Relaxed structures from a DFT study of Os on Ru's site at the basal ⟨a⟩ edge dislocation in Ru (P63/mmc)

They can include metastable forms and reference structures, such as a clean host or a free molecule. Learned potentials proposed many of the starting structures, and made any amorphous part.

The defect in the dipole's cell (OsRu743), relaxed in PBEsol with the first 500 atoms held:
744
Lattice="41.8698 0 0 0.0729 25.5336 2.3305 0 0 9.3219" pbc="T T T"
Ru 9.901 5.577 0.554
Ru 4.471 1.298 0.74
Ru 15.733 1.311 0.733
Ru 7.262 1.406 0.698
Ru 10.095 1.443 0.69
Ru 12.938 1.419 0.696
Ru 4.173 5.471 0.749
Ru 16.022 5.474 0.738
Ru 7.103 5.578 0.681
Ru 13.245 5.621 0.669
Ru 24.102 0.865 0.804
Ru 21.319 1.009 0.784
Ru 1.676 1.15 0.764
Ru 18.534 1.159 0.763
Ru 29.698 4.915 0.788
Ru 32.416 4.92 0.789
Ru 26.981 4.971 0.786
Ru 35.134 4.976 0.785
Ru 24.264 5.072 0.781
Ru 37.849 5.077 0.781
Ru 21.541 5.201 0.775
Ru 40.57 5.202 0.775
Ru 1.43 5.335 0.768
Ru 18.815 5.339 0.767
Ru 8.628 3.496 1.405
Ru 11.547 3.532 1.365
Ru 0.19 3.17 1.537
Ru 20.036 3.173 1.536
Ru 2.963 3.311 1.514
Ru 17.249 3.324 1.504
Ru 5.788 3.47 1.456
Ru 14.428 3.473 1.461
Ru 31.063 7.032 1.546
Ru 25.691 7.139 1.548
Ru 28.376 7.061 1.546
Ru 33.751 7.065 1.547
Ru 36.436 7.144 1.549
Ru 25.809 11.398 1.529
Ru 23.187 11.537 1.545
Ru 23.345 15.846 1.531
Ru 25.554 2.906 1.566
Ru 22.799 3.031 1.552
Ru 23.013 7.254 1.551
Ru 39.115 7.257 1.551
Ru 20.35 7.39 1.56
Ru 41.782 7.389 1.557
Ru 2.553 7.53 1.575
Ru 17.712 7.539 1.58
Ru 5.15 7.698 1.622
Ru 15.136 7.723 1.636
Ru 20.576 11.691 1.563
Ru 41.578 11.687 1.561
Ru 2.316 11.837 1.58
Ru 17.971 11.848 1.583
Ru 4.92 11.984 1.602
Ru 15.368 11.998 1.605
Ru 7.533 12.089 1.621
Ru 10.146 12.115 1.636
Ru 12.755 12.094 1.623
Ru 20.738 16.004 1.55
Ru 18.112 16.15 1.561
Ru 4.835 16.262 1.568
Ru 7.493 16.35 1.574
Ru 15.468 16.273 1.569
Ru 10.153 16.38 1.577
Ru 12.812 16.356 1.575
Ru 7.663 7.888 1.708
Ru 12.62 7.874 1.74
Ru 10.159 7.818 1.769
Ru 11.422 5.6 2.842
Ru 8.68 5.588 2.918
Ru 8.665 1.425 3.028
Ru 11.523 1.447 3.008
Ru 14.332 1.374 3.049
Ru 5.598 5.536 3.048
Ru 25.491 0.802 3.143
Ru 22.711 0.936 3.125
Ru 19.927 1.083 3.104
Ru 3.072 1.224 3.084
Ru 17.135 1.235 3.081
Ru 5.876 1.366 3.051
Ru 28.34 4.937 3.118
Ru 31.057 4.91 3.119
Ru 25.622 5.018 3.114
Ru 36.492 5.023 3.114
Ru 22.904 5.135 3.109
Ru 39.209 5.138 3.109
Ru 0.062 5.268 3.103
Ru 20.179 5.269 3.102
Ru 2.804 5.402 3.094
Ru 17.424 5.408 3.087
Ru 14.637 5.551 3.055
Ru 28.409 9.181 3.082
Ru 31.069 9.156 3.08
Ru 33.728 9.185 3.083
Ru 25.753 9.265 3.088
Ru 36.386 9.271 3.089
Ru 23.11 9.389 3.096
Ru 39.031 9.393 3.096
Ru 20.483 9.535 3.108
Ru 41.662 9.532 3.106
Ru 2.405 9.682 3.123
Ru 17.877 9.694 3.126
Ru 23.251 13.691 3.074
Ru 20.646 13.848 3.094
Ru 2.259 13.991 3.11
Ru 18.035 14.002 3.112
Ru 4.883 14.128 3.126
Ru 15.413 14.139 3.127
Ru 7.516 14.218 3.138
Ru 12.781 14.225 3.141
Ru 10.149 14.255 3.145
Ru 23.505 17.998 3.076
Ru 20.871 18.149 3.099
Ru 18.208 18.285 3.106
Ru 4.784 18.389 3.108
Ru 15.529 18.399 3.109
Ru 7.47 18.469 3.11
Ru 10.157 18.503 3.111
Ru 12.845 18.476 3.11
Ru 21.185 22.365 3.122
Ru 18.419 22.509 3.104
Ru 4.67 22.621 3.091
Ru 15.664 22.633 3.09
Ru 7.418 22.709 3.08
Ru 10.166 22.745 3.076
Ru 12.916 22.717 3.08
Ru 4.992 9.849 3.151
Ru 15.295 9.866 3.158
Ru 7.577 9.971 3.202
Ru 10.145 9.992 3.228
Ru 12.716 9.982 3.209
Ru 10.095 3.496 3.707
Ru 12.965 3.523 3.729
Ru 4.374 3.387 3.818
Ru 15.847 3.402 3.819
Ru 7.219 3.535 3.766
Ru 6.004 24.78 3.836
Ru 14.339 24.794 3.835
Ru 8.776 24.852 3.818
Ru 11.563 24.857 3.816
Ru 26.929 2.857 3.902
Ru 24.178 2.965 3.89
Ru 21.42 3.101 3.875
Ru 40.679 3.101 3.876
Ru 1.574 3.241 3.858
Ru 18.645 3.248 3.851
Ru 29.719 7.038 3.877
Ru 32.407 7.041 3.877
Ru 27.032 7.095 3.877
Ru 35.094 7.098 3.878
Ru 24.351 7.192 3.88
Ru 37.776 7.198 3.88
Ru 21.679 7.32 3.885
Ru 40.451 7.322 3.884
Ru 1.236 7.458 3.894
Ru 19.028 7.463 3.896
Ru 3.858 7.61 3.922
Ru 16.419 7.627 3.931
Ru 27.124 11.348 3.852
Ru 24.496 11.463 3.868
Ru 21.881 11.614 3.884
Ru 1.012 11.762 3.901
Ru 19.273 11.769 3.903
Ru 3.618 11.914 3.922
Ru 16.671 11.926 3.925
Ru 6.225 12.043 3.942
Ru 14.065 12.057 3.946
Ru 22.046 15.927 3.871
Ru 19.427 16.079 3.886
Ru 3.511 16.205 3.895
Ru 16.792 16.215 3.895
Ru 6.163 16.311 3.901
Ru 14.141 16.321 3.902
Ru 8.823 16.374 3.906
Ru 11.482 16.376 3.906
Ru 22.414 20.2 3.89
Ru 19.677 20.339 3.882
Ru 3.369 20.455 3.876
Ru 16.955 20.466 3.876
Ru 6.086 20.557 3.871
Ru 8.803 20.618 3.868
Ru 11.521 20.618 3.868
Ru 14.239 20.567 3.871
Ru 22.684 24.381 3.895
Ru 19.899 24.53 3.872
Ru 3.228 24.663 3.855
Ru 17.116 24.674 3.852
Ru 6.408 7.809 3.983
Ru 13.884 7.835 4.021
Ru 8.841 12.116 3.961
Ru 11.449 12.112 3.962
Ru 8.9 7.882 4.086
Ru 11.399 7.853 4.086
Ru 10.269 5.571 5.209
Ru 13.051 5.58 5.301
Ru 21.319 1.009 5.445
Ru 1.677 1.151 5.426
Ru 18.533 1.158 5.423
Ru 4.471 1.296 5.399
Ru 15.732 1.314 5.398
Ru 7.263 1.408 5.362
Ru 10.099 1.441 5.35
Ru 12.938 1.415 5.354
Ru 29.699 4.918 5.45
Ru 32.417 4.917 5.449
Ru 26.981 4.971 5.446
Ru 35.133 4.976 5.447
Ru 24.264 5.072 5.442
Ru 37.85 5.078 5.442
Ru 21.542 5.2 5.436
Ru 40.57 5.203 5.437
Ru 1.424 5.335 5.429
Ru 18.805 5.34 5.428
Ru 4.2 5.466 5.408
Ru 16.055 5.485 5.403
Ru 6.974 5.611 5.356
Ru 27.08 9.217 5.416
Ru 29.738 9.161 5.411
Ru 32.398 9.161 5.412
Ru 35.058 9.222 5.416
Ru 24.429 9.324 5.422
Ru 37.711 9.328 5.423
Ru 21.794 9.461 5.431
Ru 40.349 9.462 5.431
Ru 1.101 9.605 5.444
Ru 19.177 9.613 5.447
Ru 24.552 13.614 5.393
Ru 21.949 13.77 5.415
Ru 19.341 13.926 5.434
Ru 3.57 14.062 5.449
Ru 22.193 18.076 5.422
Ru 19.542 18.219 5.433
Ru 3.444 18.335 5.437
Ru 16.87 18.346 5.438
Ru 6.126 18.435 5.439
Ru 14.188 18.442 5.44
Ru 8.813 18.493 5.441
Ru 11.502 18.498 5.441
Ru 19.799 22.439 5.442
Ru 3.295 22.563 5.428
Ru 17.041 22.574 5.428
Ru 6.044 22.671 5.416
Ru 8.793 22.734 5.408
Ru 11.54 22.739 5.406
Ru 14.29 22.681 5.415
Ru 24.102 0.865 5.465
Ru 3.703 9.761 5.466
Ru 16.585 9.782 5.469
Ru 6.28 9.925 5.505
Ru 14.003 9.938 5.516
Ru 16.725 14.076 5.45
Ru 6.198 14.183 5.463
Ru 8.833 14.246 5.474
Ru 14.098 14.19 5.466
Ru 11.465 14.251 5.474
Ru 22.573 22.291 5.466
Ru 8.864 9.995 5.552
Ru 11.425 9.997 5.553
Ru 8.654 3.524 6.037
Ru 5.778 3.46 6.131
Ru 11.563 3.492 6.06
Ru 14.411 3.491 6.104
Ru 10.173 24.868 6.145
Ru 25.555 2.905 6.227
Ru 22.8 3.03 6.213
Ru 0.189 3.17 6.199
Ru 20.034 3.174 6.195
Ru 2.968 3.313 6.171
Ru 17.253 3.323 6.17
Ru 31.063 7.032 6.207
Ru 25.691 7.139 6.209
Ru 28.375 7.061 6.207
Ru 33.75 7.065 6.208
Ru 36.436 7.144 6.209
Ru 23.013 7.254 6.212
Ru 39.115 7.258 6.212
Ru 20.35 7.39 6.219
Ru 41.782 7.389 6.219
Ru 2.556 7.528 6.234
Ru 17.717 7.541 6.242
Ru 25.809 11.4 6.19
Ru 23.187 11.538 6.206
Ru 20.576 11.691 6.224
Ru 41.578 11.687 6.222
Ru 2.316 11.837 6.241
Ru 17.971 11.849 6.244
Ru 23.345 15.846 6.192
Ru 20.739 16.005 6.21
Ru 18.112 16.15 6.222
Ru 4.835 16.262 6.229
Ru 7.493 16.349 6.235
Ru 15.468 16.273 6.23
Ru 10.152 16.38 6.238
Ru 12.812 16.356 6.235
Ru 21.04 20.27 6.215
Ru 18.316 20.404 6.209
Ru 4.727 20.509 6.204
Ru 15.597 20.52 6.204
Ru 7.445 20.594 6.2
Ru 10.162 20.626 6.198
Ru 12.879 20.6 6.2
Ru 24.083 24.305 6.236
Ru 21.291 24.456 6.213
Ru 18.507 24.604 6.193
Ru 4.617 24.726 6.174
Ru 15.727 24.736 6.174
Ru 7.388 24.823 6.159
Ru 12.949 24.831 6.153
Ru 5.148 7.696 6.282
Ru 15.139 7.734 6.302
Ru 4.92 11.984 6.263
Ru 15.369 11.998 6.266
Ru 7.533 12.088 6.28
Ru 10.145 12.115 6.297
Ru 12.755 12.094 6.286
Ru 10.139 7.82 6.431
Ru 7.669 7.877 6.381
Ru 12.633 7.89 6.387
Ru 8.727 5.606 7.514
Ru 11.46 5.591 7.553
Ru 3.073 1.223 7.745
Ru 17.135 1.237 7.741
Ru 5.872 1.363 7.715
Ru 8.673 1.441 7.674
Ru 11.529 1.432 7.689
Ru 14.325 1.382 7.705
Ru 5.578 5.539 7.727
Ru 14.614 5.551 7.693
Ru 28.409 9.181 7.743
Ru 31.068 9.156 7.74
Ru 33.728 9.184 7.744
Ru 25.753 9.266 7.749
Ru 23.251 13.691 7.735
Ru 23.509 18.001 7.739
Ru 7.418 22.709 7.742
Ru 10.167 22.744 7.737
Ru 12.915 22.716 7.74
Ru 25.493 0.8 7.807
Ru 22.712 0.935 7.785
Ru 19.926 1.083 7.765
Ru 28.34 4.937 7.779
Ru 31.057 4.91 7.78
Ru 25.622 5.018 7.775
Ru 36.492 5.023 7.775
Ru 22.904 5.135 7.77
Ru 39.209 5.138 7.77
Ru 0.06 5.268 7.764
Ru 20.178 5.269 7.763
Ru 2.807 5.401 7.752
Ru 17.427 5.41 7.752
Ru 36.386 9.271 7.75
Ru 23.109 9.389 7.757
Ru 39.031 9.393 7.757
Ru 20.483 9.535 7.768
Ru 41.662 9.532 7.768
Ru 2.405 9.682 7.783
Ru 17.878 9.694 7.788
Ru 4.992 9.846 7.812
Ru 15.296 9.871 7.82
Ru 20.646 13.849 7.755
Ru 2.259 13.991 7.771
Ru 18.035 14.002 7.772
Ru 4.883 14.127 7.786
Ru 15.413 14.14 7.789
Ru 7.516 14.219 7.8
Ru 12.781 14.225 7.801
Ru 10.149 14.255 7.806
Ru 20.871 18.149 7.758
Ru 18.207 18.285 7.767
Ru 4.785 18.389 7.769
Ru 15.53 18.399 7.77
Ru 7.469 18.47 7.771
Ru 10.158 18.503 7.772
Ru 12.845 18.476 7.771
Ru 21.182 22.366 7.782
Ru 18.419 22.508 7.765
Ru 4.671 22.622 7.751
Ru 15.664 22.633 7.752
Ru 7.572 9.978 7.861
Ru 10.147 9.992 7.889
Ru 12.711 9.979 7.872
Ru 7.233 3.523 8.403
Ru 10.09 3.501 8.373
Ru 12.978 3.547 8.415
Ru 21.419 3.101 8.536
Ru 40.678 3.101 8.538
Ru 1.576 3.241 8.517
Ru 18.647 3.249 8.515
Ru 4.365 3.387 8.488
Ru 15.836 3.402 8.469
Ru 29.719 7.039 8.538
Ru 32.407 7.04 8.538
Ru 27.032 7.094 8.539
Ru 35.094 7.1 8.539
Ru 24.351 7.193 8.541
Ru 37.776 7.197 8.541
Ru 21.679 7.32 8.545
Ru 40.451 7.322 8.545
Ru 27.124 11.346 8.514
Ru 24.496 11.464 8.529
Ru 21.881 11.613 8.545
Ru 22.045 15.927 8.533
Ru 19.428 16.078 8.547
Ru 19.678 20.338 8.543
Ru 3.37 20.455 8.537
Ru 16.956 20.466 8.537
Ru 6.086 20.557 8.532
Ru 8.803 20.615 8.529
Ru 11.521 20.622 8.529
Ru 14.238 20.566 8.532
Ru 19.899 24.531 8.533
Ru 3.229 24.663 8.515
Ru 17.116 24.675 8.513
Ru 6.003 24.781 8.498
Ru 8.778 24.85 8.479
Ru 14.338 24.793 8.495
Ru 11.565 24.858 8.479
Ru 26.929 2.857 8.563
Ru 24.178 2.964 8.551
Ru 1.237 7.458 8.554
Ru 19.03 7.463 8.559
Ru 3.858 7.607 8.583
Ru 16.42 7.631 8.595
Ru 1.012 11.762 8.562
Ru 19.273 11.769 8.564
Ru 3.618 11.912 8.583
Ru 16.671 11.928 8.587
Ru 6.224 12.047 8.604
Ru 8.841 12.112 8.62
Ru 11.449 12.118 8.625
Ru 14.064 12.053 8.607
Ru 3.511 16.204 8.556
Ru 16.792 16.216 8.557
Ru 6.163 16.312 8.562
Ru 14.141 16.32 8.564
Ru 8.823 16.373 8.567
Ru 11.483 16.377 8.567
Ru 22.405 20.2 8.551
Ru 22.684 24.38 8.554
Ru 6.411 7.811 8.66
Ru 13.888 7.837 8.66
Ru 8.905 7.877 8.739
Ru 11.405 7.865 8.753
Ru 27.08 9.218 10.076
Ru 29.738 9.159 10.072
Ru 32.398 9.162 10.073
Ru 35.058 9.221 10.077
Ru 24.429 9.323 10.083
Ru 37.71 9.328 10.084
Ru 21.794 9.461 10.093
Ru 40.349 9.461 10.092
Ru 1.102 9.605 10.105
Ru 19.177 9.613 10.107
Ru 3.701 9.763 10.126
Ru 16.581 9.779 10.133
Ru 24.551 13.611 10.053
Ru 21.949 13.771 10.076
Ru 19.341 13.926 10.095
Ru 3.57 14.063 10.11
Ru 16.725 14.075 10.112
Ru 6.198 14.181 10.124
Ru 8.833 14.248 10.134
Ru 11.465 14.249 10.136
Ru 14.098 14.192 10.126
Ru 22.192 18.076 10.081
Ru 19.542 18.219 10.095
Ru 3.444 18.335 10.098
Ru 16.87 18.346 10.099
Ru 6.126 18.434 10.101
Ru 14.188 18.444 10.101
Ru 8.813 18.495 10.102
Ru 11.502 18.497 10.102
Ru 22.571 22.291 10.124
Ru 19.8 22.439 10.104
Ru 3.295 22.563 10.089
Ru 17.041 22.575 10.089
Ru 6.044 22.671 10.077
Ru 8.793 22.735 10.068
Ru 11.541 22.739 10.069
Ru 14.289 22.68 10.076
Ru 6.283 9.923 10.167
Ru 14.004 9.938 10.177
Ru 8.863 10.001 10.21
Ru 11.424 9.991 10.218
Ru 4.617 24.724 10.837
Ru 15.725 24.739 10.833
Ru 7.392 24.823 10.816
Ru 12.953 24.833 10.817
Ru 10.167 24.869 10.807
Ru 21.041 20.27 10.877
Ru 18.316 20.404 10.87
Ru 4.728 20.509 10.865
Ru 15.597 20.52 10.865
Ru 7.445 20.593 10.861
Ru 10.162 20.626 10.859
Ru 12.88 20.6 10.861
Ru 24.082 24.303 10.898
Ru 21.292 24.456 10.874
Ru 18.506 24.604 10.854
Ru 26.881 0.744 0.822
Ru 29.654 0.677 0.838
Ru 32.441 0.686 0.838
Ru 35.216 0.754 0.819
Ru 37.991 0.871 0.802
Ru 40.769 1.008 0.784
Ru 31.073 15.54 1.43
Ru 28.509 15.558 1.447
Ru 28.44 11.312 1.517
Ru 31.072 11.28 1.512
Ru 33.705 11.315 1.518
Ru 36.338 11.406 1.532
Ru 38.962 11.542 1.546
Ru 33.648 15.552 1.457
Ru 25.925 15.667 1.498
Ru 36.227 15.688 1.507
Ru 38.814 15.851 1.535
Ru 28.304 2.82 1.577
Ru 31.051 2.791 1.58
Ru 33.801 2.826 1.575
Ru 36.549 2.912 1.566
Ru 39.301 3.034 1.553
Ru 41.428 16 1.551
Ru 2.189 16.139 1.561
Ru 28.587 17.649 2.931
Ru 31.076 17.704 2.89
Ru 33.545 17.658 2.938
Ru 28.466 13.443 3.033
Ru 31.076 13.418 3.022
Ru 33.688 13.445 3.038
Ru 26.082 17.805 3.017
Ru 36.07 17.84 3.038
Ru 36.603 0.809 3.144
Ru 39.379 0.939 3.123
Ru 0.288 1.079 3.105
Ru 33.775 4.941 3.117
Ru 25.852 13.54 3.052
Ru 36.3 13.549 3.055
Ru 38.904 13.696 3.077
Ru 41.513 13.845 3.095
Ru 38.662 18.007 3.086
Ru 41.308 18.143 3.099
Ru 2.105 18.274 3.106
Ru 23.966 22.216 3.148
Ru 38.253 22.22 3.148
Ru 41.031 22.363 3.119
Ru 1.918 22.498 3.105
Ru 28.271 0.705 3.164
Ru 31.046 0.668 3.171
Ru 33.831 0.713 3.159
Ru 26.808 22.046 3.212
Ru 35.443 22.081 3.186
Ru 29.66 22.041 3.256
Ru 32.571 22.006 3.281
Ru 29.756 11.285 3.844
Ru 32.388 11.289 3.844
Ru 29.795 15.539 3.765
Ru 32.357 15.535 3.767
Ru 27.218 15.6 3.802
Ru 34.939 15.609 3.815
Ru 24.637 15.756 3.849
Ru 29.679 2.797 3.911
Ru 32.426 2.801 3.909
Ru 35.175 2.864 3.902
Ru 37.924 2.97 3.89
Ru 35.023 11.35 3.855
Ru 37.652 11.471 3.869
Ru 40.27 11.614 3.884
Ru 37.516 15.773 3.853
Ru 40.119 15.927 3.874
Ru 0.871 16.07 3.887
Ru 25.167 20.054 3.915
Ru 37.013 20.071 3.913
Ru 39.799 20.197 3.89
Ru 0.648 20.329 3.882
Ru 25.486 24.224 3.92
Ru 36.751 24.242 3.92
Ru 39.543 24.382 3.893
Ru 0.451 24.524 3.874
Os 34.256 19.927 3.961
Ru 28.165 19.957 4.013
Ru 28.282 24.12 3.963
Ru 31.121 24.093 3.967
Ru 33.956 24.129 3.955
Ru 30.957 19.961 4.107
Ru 32.315 17.646 5.233
Ru 29.819 17.68 5.236
Ru 27.336 17.702 5.299
Ru 34.807 17.728 5.34
Ru 40.769 1.008 5.445
Ru 29.771 13.423 5.356
Ru 32.379 13.417 5.358
Ru 27.156 13.48 5.372
Ru 34.996 13.49 5.377
Ru 37.603 13.619 5.396
Ru 40.208 13.771 5.417
Ru 0.95 13.918 5.434
Ru 24.802 17.913 5.388
Ru 37.361 17.921 5.397
Ru 39.984 18.075 5.424
Ru 0.769 18.209 5.435
Ru 0.541 22.431 5.443
Ru 26.88 0.743 5.482
Ru 29.656 0.678 5.501
Ru 32.443 0.684 5.498
Ru 35.216 0.756 5.481
Ru 37.991 0.871 5.463
Ru 25.372 22.136 5.498
Ru 36.85 22.152 5.501
Ru 39.645 22.291 5.461
Ru 28.259 22.011 5.588
Ru 31.128 22.038 5.608
Ru 34.007 22.003 5.551
Ru 31.075 15.541 6.092
Ru 28.504 15.554 6.11
Ru 33.643 15.561 6.118
Ru 28.303 2.82 6.237
Ru 31.053 2.791 6.241
Ru 33.8 2.826 6.237
Ru 36.549 2.912 6.227
Ru 39.301 3.034 6.214
Ru 28.44 11.311 6.177
Ru 31.071 11.28 6.173
Ru 33.706 11.316 6.179
Ru 36.338 11.405 6.192
Ru 38.962 11.542 6.207
Ru 25.926 15.673 6.161
Ru 36.228 15.684 6.168
Ru 38.815 15.851 6.196
Ru 41.428 15.999 6.212
Ru 2.189 16.139 6.222
Ru 23.796 20.131 6.23
Ru 38.414 20.131 6.225
Ru 41.158 20.264 6.216
Ru 2.011 20.393 6.209
Ru 38.149 24.311 6.235
Ru 40.932 24.453 6.214
Ru 1.841 24.595 6.195
Ru 26.582 19.987 6.262
Ru 35.621 20.001 6.268
Ru 29.699 24.087 6.309
Ru 32.553 24.111 6.288
Ru 26.889 24.162 6.268
Ru 35.347 24.172 6.267
Ru 32.569 19.948 6.381
Ru 29.812 19.934 6.473
Ru 33.555 17.645 7.613
Ru 28.6 17.663 7.58
Ru 31.06 17.711 7.551
Ru 28.465 13.442 7.695
Ru 31.074 13.418 7.683
Ru 33.687 13.444 7.698
Ru 25.853 13.54 7.713
Ru 36.3 13.549 7.716
Ru 38.905 13.696 7.738
Ru 26.085 17.816 7.683
Ru 36.068 17.839 7.696
Ru 38.667 18.002 7.744
Ru 28.266 0.703 7.822
Ru 31.052 0.667 7.832
Ru 33.827 0.714 7.822
Ru 36.603 0.81 7.802
Ru 39.379 0.938 7.785
Ru 0.287 1.079 7.766
Ru 33.774 4.941 7.779
Ru 41.513 13.844 7.756
Ru 41.308 18.143 7.762
Ru 2.105 18.274 7.767
Ru 23.97 22.215 7.814
Ru 38.258 22.222 7.804
Ru 41.029 22.362 7.782
Ru 1.919 22.499 7.766
Ru 32.593 22.037 7.908
Ru 26.792 22.064 7.856
Ru 35.434 22.065 7.861
Ru 29.675 22 7.952
Ru 29.796 15.544 8.423
Ru 32.357 15.531 8.432
Ru 29.756 11.287 8.504
Ru 32.388 11.286 8.505
Ru 35.023 11.352 8.515
Ru 37.652 11.47 8.53
Ru 40.27 11.614 8.545
Ru 27.216 15.6 8.463
Ru 34.937 15.61 8.473
Ru 24.64 15.76 8.508
Ru 37.519 15.771 8.515
Ru 40.118 15.927 8.535
Ru 0.872 16.07 8.548
Ru 0.65 20.329 8.543
Ru 0.451 24.524 8.534
Ru 29.678 2.797 8.57
Ru 32.425 2.801 8.571
Ru 35.175 2.864 8.562
Ru 37.924 2.97 8.551
Ru 27.976 19.916 8.647
Ru 34.118 19.957 8.638
Ru 25.198 20.064 8.579
Ru 37.051 20.062 8.569
Ru 39.789 20.197 8.551
Ru 28.283 24.116 8.621
Ru 31.125 24.09 8.628
Ru 33.957 24.131 8.617
Ru 25.485 24.227 8.584
Ru 36.75 24.236 8.578
Ru 39.543 24.383 8.555
Ru 31.319 19.956 8.758
Ru 29.815 17.67 9.889
Ru 32.312 17.654 9.904
Ru 29.771 13.417 10.015
Ru 32.379 13.421 10.02
Ru 27.157 13.484 10.034
Ru 34.997 13.485 10.036
Ru 27.333 17.7 9.98
Ru 34.807 17.719 9.979
Ru 24.801 17.909 10.045
Ru 37.602 13.621 10.058
Ru 40.208 13.77 10.078
Ru 0.95 13.918 10.095
Ru 37.359 17.928 10.06
Ru 39.982 18.074 10.087
Ru 0.769 18.21 10.095
Ru 39.643 22.291 10.124
Ru 0.541 22.431 10.103
Ru 28.245 21.988 10.224
Ru 33.989 22.02 10.23
Ru 25.384 22.137 10.171
Ru 36.853 22.146 10.154
Ru 31.14 22.03 10.267
Ru 26.604 19.986 10.945
Ru 35.622 19.998 10.916
Ru 23.793 20.129 10.888
Ru 38.412 20.132 10.889
Ru 41.158 20.264 10.877
Ru 2.01 20.393 10.87
Ru 29.693 24.102 10.95
Ru 26.895 24.155 10.934
Ru 35.348 24.175 10.923
Ru 38.147 24.311 10.896
Ru 40.933 24.453 10.874
Ru 1.84 24.594 10.856
Ru 32.548 24.095 10.965
Ru 29.776 19.944 11.084
Ru 32.542 19.929 11.116
